DFT results

We ran DFT-PBEsol on the band of the antisymmetric deformation of CH3 bonded to Si (4 modes per cell) at the reacting site after the step O-H* + SiMe2(NMe2)2 → O-SiMe2(NMe2)* + HNMe2 on SiO2(101) (α-cristobalite, 4.9 single silanols/nm²) (slab model with a cell area of 1.6 nm²) (remark: such values missed their lab check in r2SCAN+rVV10; the product may have lower forms) and found that its intensity-weighted band center in the harmonic approximation is 1381 1/cm. We ran ωB97X-D3(BJ) on gaseous CoCl(OH) (name: chloro(hydroxo)cobalt) and found that its harmonic normal-mode frequency no. 1 of 6 counted from the lowest is 112 1/cm, its harmonic normal-mode frequency no. 2 of 6 counted from the lowest is 167 1/cm, its harmonic normal-mode frequency no. 3 of 6 counted from the lowest is 393 1/cm, its harmonic normal-mode frequency no. 4 of 6 counted from the lowest is 477 1/cm, its harmonic normal-mode frequency no. 5 of 6 counted from the lowest is 756 1/cm and its harmonic normal-mode frequency no. 6 of 6 counted from the lowest is 3958 1/cm. When the band of the twist of BH2 bonded to two Ge (one mode per cell) at the reacting site after the step BH3(g) → BH2* + H* (at the two atoms of one dimer (bare Ge and bare Ge)) on clean Si(001)-2×1 (2.4 nm² cell) is calculated with rev-vdW-DF2 (remark: the product may have lower forms), the ω_harm is 636 1/cm. We ran DFT-PBEsol on the band of the bend of GeH bonded to three Ge (2 modes per cell) at the reacting site before the step SiH3CH3(g) → SiH2CH3* + H* (at two bonded surface atoms (bare Ge and bare Ge)) on otherwise hydrogen-terminated Ge(110) surface (slab model with a cell area of 1.4 nm²) and found that its intensity-weighted band center in the harmonic approximation is 545 1/cm. When Mg on Si's site next to Si on C's site in 4H-SiC [P63mc] (4H polytype, charge 0, C3v symmetry, local vibrational mode: the highest of 2, mostly of atoms other than the defect's Mg, 2-fold degenerate, in a phonon gap) is calculated with HSE06 at r2SCAN's lattice (remark: its lab check passed, but had no case like this), the harmonic vibrational wavenumber is 701 1/cm. We ran ωB97X-D3(BJ) on gaseous Pt(CO)⁻ (doublet, anion of: carbonylplatinum) and found that its harmonic normal-mode frequency no. 1 of 4 counted from the lowest is 253 1/cm, its harmonic normal-mode frequency no. 2 of 4 counted from the lowest is 255 1/cm, its harmonic normal-mode frequency no. 3 of 4 counted from the lowest is 560 1/cm and its harmonic normal-mode frequency no. 4 of 4 counted from the lowest is 2005 1/cm. When C_O–H_i in alpha-Al2O3 [#167] (charge +1, C1 symmetry, local vibrational mode: the 3rd highest of 3, a bend or wag of H across its bond to C) is calculated with PBEsol at r2SCAN's lattice, the harmonic vibrational wavenumber is 1078 1/cm. When H_i–O_i in ZnGaInO4 [#10] (Ga and Zn ordered in rows, charge +1, C1 symmetry, local vibrational mode: the highest of 4, mainly a stretch of O-H) is calculated with RPBE at r2SCAN's lattice (remark: rough, as the stretch pulls hard on its neighbours), the harmonic vibrational wavenumber is 3128 1/cm. When a N_i center in wurtzite GaN (charge -1, Cs symmetry, local vibrational mode: the 2nd highest of 5, mostly of atoms other than the defect's N) is calculated with RPBE at r2SCAN's lattice, the harmonic vibrational wavenumber is 895 1/cm. When the band of the Si-H stretch of SiH3 bonded to N (2 modes per cell) at the reacting site after the step N-H* + SiH3(NiPr2) → N-SiH3* + HNiPr2 on β-Si3N4(0001) with 6.0 NH2 and 6.0 NH per nm² (1.5 nm² cell) is calculated with DFT-PBEsol (remark: such values missed their lab check in r2SCAN+rVV10; the product may have lower forms), the intensity-weighted band center in the harmonic approximation is 2120 1/cm. When gaseous SnOI2 (name: diiodooxotin) is calculated with ωB97X-D3(BJ), the harmonic normal-mode frequency no. 1 of 6 counted from the lowest is 61 1/cm, the harmonic normal-mode frequency no. 2 of 6 counted from the lowest is 120 1/cm, the harmonic normal-mode frequency no. 3 of 6 counted from the lowest is 139 1/cm, the harmonic normal-mode frequency no. 4 of 6 counted from the lowest is 216 1/cm, the harmonic normal-mode frequency no. 5 of 6 counted from the lowest is 247 1/cm and the harmonic normal-mode frequency no. 6 of 6 counted from the lowest is 864 1/cm. We ran DFT (r2SCAN) on interstitial B in monoclinic HfO2 [P21/c] (charge +3, C1 symmetry, local vibrational mode: the 3rd highest of 3, mostly of atoms other than the defect's B) (remark: its lab check passed, but had no case like this; the structure may be metastable in r2SCAN; may lie within the host's longitudinal optical band) and found that its harmonic vibrational wavenumber is 859 1/cm, its mode wavenumber in the harmonic approximation (defect B as B-10 rather than B-11) is 861 1/cm and its harmonic vibrational frequency with ¹⁸O substituted for ¹⁶O at an O site 1.49 Å from the defect B atom is 840 1/cm. We ran HSE06 at r2SCAN's lattice on N_O–V_Sc in cubic Sc2O3 [#206] (charge +2, C1 symmetry, local vibrational mode: the 3rd highest of 3) (remark: its lab check passed, but had no case like this) and found that its harmonic vibrational wavenumber is 845 1/cm. We ran HSE06 at r2SCAN's lattice on V_N–H_i in w-AlN (charge 0, Cs symmetry, local vibrational mode: the 2nd highest of 3, a bend or wag of H across its bonds to Al and Al) and found that its harmonic vibrational wavenumber is 1141 1/cm. When gaseous IrO2Cl (name: chlorodioxoiridium) is calculated with ωB97X-D3(BJ), the harmonic normal-mode frequency no. 1 of 6 counted from the lowest is 175 1/cm, the harmonic normal-mode frequency no. 2 of 6 counted from the lowest is 224 1/cm, the harmonic normal-mode frequency no. 3 of 6 counted from the lowest is 286 1/cm, the harmonic normal-mode frequency no. 4 of 6 counted from the lowest is 426 1/cm, the harmonic normal-mode frequency no. 5 of 6 counted from the lowest is 1044 1/cm and the harmonic normal-mode frequency no. 6 of 6 counted from the lowest is 1104 1/cm. We ran PBEsol at r2SCAN's lattice on Mg_C–H_i in C [#227] (charge +1, Cs but nearly C3v symmetry, local vibrational mode: the only one, mainly a stretch of C-H) (remark: rough, as the stretch pulls hard on its neighbours) and found that its harmonic vibrational wavenumber is 3870 1/cm. We ran r2SCAN+rVV10 on the band of the Mo-Si stretch of Si bonded to two Ge, Mo and Si (mixed with the motion of the slab's own bonds; one mode per cell) at the reacting site after the step Si-H* + MoO2Cl2 → Si-MoO2Cl* + HCl on Si0.5Ge0.5(100)-(2×1), with one H on each dimer atom (1.2 nm² cell) (remark: one random arrangement of the alloy; the product may have lower forms; less sure, as it couples to atoms that were held) and found that its ω_harm is 393 1/cm and its harmonic wavenumber after deuteration (H → D) is 393 1/cm. We ran RPBE at r2SCAN's lattice on F_i–H_i in monoclinic ZrO2 [#14] (charge 0, C1 symmetry, local vibrational mode: the 2nd highest of 2, a bend or wag of H across its bond to O) (remark: the structure may be metastable in r2SCAN) and found that its harmonic vibrational wavenumber is 873 1/cm. We ran r2SCAN+rVV10 on the band of the antisymmetric deformation of CH3 bonded to N (mixed with the umbrella of CH3 bonded to N; the higher in wavenumber of 2 such; 15 modes per cell) at the reacting site after the step Hf(NMe2)4 → Hf(NMe2)3* + NMe2* on bare Ru(0001) surface (slab model with a cell area of 1.0 nm²) (remark: such values missed their lab check in r2SCAN+rVV10; the product may have lower forms) and found that its intensity-weighted band center in the harmonic approximation is 1475 1/cm and its harmonic wavenumber after deuteration (H → D) is 1066 1/cm.